1. monoclinic MnFeGa2F10 (C2/m, No. 12), +3% biaxial strain parallel to (001): PBE magnetic moment 0.64 μB per atom